Calculated properties

ωB97M(2)//PBE0-D3(BJ) run on the gas-phase reaction Ti(NiPr2)(OMe)3 → Ti(OMe)3 + NiPr2 (remark: not checked against measurements) finished: bond dissociation enthalpy at 298 K = 297.8 kJ/mol
r²SCAN-D4//PBE0-D3(BJ) run on gas-phase reaction LaCp3(NHMe2) → LaCp3 + HNMe2 (remark: not checked against measurements) finished: bond dissociation enthalpy at 298 K = 79.7 kJ/mol
r²SCAN-D4//PBE0-D3(BJ) run on gas-phase reaction Sb(NMe2)2 → Sb(NMe2) + NMe2 (remark: not checked against measurements; a ground state's spin is unsure) finished: bond dissociation enthalpy at 298 K = 185.8 kJ/mol
CCSD(T)//PBE0-D3(BJ) run on gas-phase reaction BiMe2(OtBu) → BiMe2 + OtBu (remark: not checked against measurements) finished: bond dissociation enthalpy at 298 K = 266.1 kJ/mol
CCSD(T)//PBE0-D3(BJ) run on gas-phase reaction Sc(NEtMe)3 → Sc(NEtMe)2 + NEtMe (remark: not checked against measurements) finished: bond dissociation enthalpy at 298 K = 380.5 kJ/mol
ωB97M-V//PBE0-D3(BJ) run on the gas-phase reaction SiH(OMe)3 → Si(OMe)3 + H finished: bond dissociation enthalpy at 298 K = 411.6 kJ/mol, Gibbs energy of reaction at 298 K and 1 bar = 378 kJ/mol, Gibbs energy of reaction at 500 K and 1 bar = 355 kJ/mol, Gibbs energy of reaction at 700 K and 1 bar = 331 kJ/mol
ωB97M(2)//PBE0-D3(BJ) run on gas-phase reaction Si(SiCl3)(NMe2)3 → Si(NMe2)3 + SiCl3 finished: bond dissociation enthalpy at 298 K = 355.5 kJ/mol
CCSD(T)//PBE0-D3(BJ) run on gas-phase reaction Ru(CO)4(NMe3) → Ru(CO)3(NMe3) + CO finished: bond dissociation enthalpy at 298 K = 105.0 kJ/mol
ωB97M-V//PBE0-D3(BJ) run on gas-phase reaction In(guan)3 → In(guan)2 + guan, guan: N,N'-diisopropyl-2-dimethylamidoguanidinato (remark: not checked against measurements) finished: bond dissociation enthalpy at 298 K = 345.7 kJ/mol, Gibbs energy of reaction at 298 K and 1 bar = 269 kJ/mol, Gibbs energy of reaction at 500 K and 1 bar = 215 kJ/mol, Gibbs energy of reaction at 700 K and 1 bar = 163 kJ/mol
ωB97M(2)//PBE0-D3(BJ) run on gas-phase reaction Pt(acac)2 → Pt(acac) + acac, acac: acetylacetonato (remark: not checked against measurements) finished: bond dissociation enthalpy at 298 K = 480.3 kJ/mol
PBE0-D3(BJ) run on gas-phase reaction Mo(vtms)(CO)5 → Mo(CO)5 + SiMe3(vinyl), vtms: vinyltrimethylsilane (remark: this method missed its lab check) finished: bond dissociation enthalpy at 298 K = 122.3 kJ/mol, reaction entropy at 298 K and 1 bar = 188 J/(mol K)
CCSD(T)//PBE0-D3(BJ) run on gas-phase reaction BiH2(OMe) → BiH2 + OMe (remark: not checked against measurements) finished: bond dissociation enthalpy at 298 K = 233.5 kJ/mol
ωB97M(2)//PBE0-D3(BJ) run on the gas-phase reaction SbH2(OMe) → SbH2 + OMe (remark: not checked against measurements) finished: bond dissociation enthalpy at 298 K = 273.6 kJ/mol
r²SCAN-D4//PBE0-D3(BJ) run on gas-phase reaction GeMe3(OH) → GeMe2(OH) + Me finished: bond dissociation enthalpy at 298 K = 306.9 kJ/mol
r²SCAN-D4//PBE0-D3(BJ) run on gas-phase reaction BBr3(AsH3) → BBr3 + AsH3 (remark: this method missed its lab check) finished: bond dissociation enthalpy at 298 K = 9.8 kJ/mol
CCSD(T)//PBE0-D3(BJ) run on gas-phase reaction Zr(NiPr2)(OMe)3 → Zr(OMe)3 + NiPr2 (remark: not checked against measurements) finished: bond dissociation enthalpy at 298 K = 360.4 kJ/mol
ωB97M(2)//PBE0-D3(BJ) run on gas-phase reaction MoOBr4 → MoBr4 + O (remark: not checked against measurements) finished: bond dissociation enthalpy at 298 K = 474.2 kJ/mol
PBE0-D3(BJ) run on gas-phase reaction GeF4(NH3) → GeF4 + NH3 (remark: not checked against measurements) finished: bond dissociation enthalpy at 298 K = 70.3 kJ/mol, reaction entropy at 298 K and 1 bar = 134 J/(mol K)
ωB97M-V//PBE0-D3(BJ) run on gas-phase reaction Mo(PF3)5 → Mo(PF3)4 + PF3 (remark: this method missed its lab check) finished: bond dissociation enthalpy at 298 K = 157.7 kJ/mol, Gibbs energy of reaction at 298 K and 1 bar = 110 kJ/mol, Gibbs energy of reaction at 500 K and 1 bar = 76 kJ/mol, Gibbs energy of reaction at 700 K and 1 bar = 42 kJ/mol
r²SCAN-D4//PBE0-D3(BJ) run on gas-phase reaction AlMe2(NMe2) → AlMe2 + NMe2 (remark: not checked against measurements) finished: bond dissociation enthalpy at 298 K = 369.1 kJ/mol
CCSD(T)//PBE0-D3(BJ) run on gas-phase reaction TaF4(NMe2) → TaF3(NMe2) + F finished: bond dissociation enthalpy at 298 K = 596.2 kJ/mol
r²SCAN-D4//PBE0-D3(BJ) run on gas-phase reaction Sc(NiPr2)3 → Sc(NiPr2)2 + NiPr2 (remark: not checked against measurements) finished: bond dissociation enthalpy at 298 K = 350.7 kJ/mol
ωB97M-V//PBE0-D3(BJ) run on the gas-phase reaction MoBr → Mo + Br finished: bond dissociation enthalpy at 298 K = 311.3 kJ/mol, Gibbs energy of reaction at 298 K and 1 bar = 286 kJ/mol, Gibbs energy of reaction at 500 K and 1 bar = 268 kJ/mol, Gibbs energy of reaction at 700 K and 1 bar = 250 kJ/mol
PBE0-D3(BJ) run on the gas-phase reaction SnMe(NMe2)3 → SnMe(NMe2)2 + NMe2 (remark: not checked against measurements) finished: bond dissociation enthalpy at 298 K = 228.5 kJ/mol, reaction entropy at 298 K and 1 bar = 198 J/(mol K)
ωB97M-V//PBE0-D3(BJ) run on the gas-phase reaction Ti(NHtBu)(OMe)3 → Ti(OMe)3 + NHtBu (remark: not checked against measurements) finished: bond dissociation enthalpy at 298 K = 307.4 kJ/mol, Gibbs energy of reaction at 298 K and 1 bar = 240 kJ/mol, Gibbs energy of reaction at 500 K and 1 bar = 192 kJ/mol, Gibbs energy of reaction at 700 K and 1 bar = 145 kJ/mol
CCSD(T)//PBE0-D3(BJ) run on gas-phase reaction HfCl2(OiPr)2 → HfCl(OiPr)2 + Cl (remark: not checked against measurements) finished: bond dissociation enthalpy at 298 K = 516.1 kJ/mol
ωB97M(2)//PBE0-D3(BJ) run on gas-phase reaction SnF4(NMe3) → SnF4 + NMe3 (remark: not checked against measurements) finished: bond dissociation enthalpy at 298 K = 142.9 kJ/mol
CCSD(T)//PBE0-D3(BJ) run on the gas-phase reaction Si(SiH3)Cl3 → SiCl3 + SiH3 finished: bond dissociation enthalpy at 298 K = 323.6 kJ/mol
ωB97M-V//PBE0-D3(BJ) run on gas-phase reaction Ta(NtBu)(NH2)3 → Ta(NtBu)(NH2)2 + NH2 (remark: not checked against measurements) finished: bond dissociation enthalpy at 298 K = 427.1 kJ/mol, Gibbs energy of reaction at 298 K and 1 bar = 375 kJ/mol, Gibbs energy of reaction at 500 K and 1 bar = 340 kJ/mol, Gibbs energy of reaction at 700 K and 1 bar = 307 kJ/mol
r²SCAN-D4//PBE0-D3(BJ) run on gas-phase reaction CrO2Br2 → CrO2Br + Br finished: bond dissociation enthalpy at 298 K = 275.9 kJ/mol
ωB97M(2)//PBE0-D3(BJ) run on the gas-phase reaction Al(SiH3)Cl2 → Al(SiH3)Cl + Cl (remark: not checked against measurements) finished: bond dissociation enthalpy at 298 K = 486.6 kJ/mol
ωB97M-V//PBE0-D3(BJ) run on gas-phase reaction WCl2(OiPr)4 → WCl(OiPr)4 + Cl finished: bond dissociation enthalpy at 298 K = 313.4 kJ/mol, Gibbs energy of reaction at 298 K and 1 bar = 271 kJ/mol, Gibbs energy of reaction at 500 K and 1 bar = 242 kJ/mol, Gibbs energy of reaction at 700 K and 1 bar = 213 kJ/mol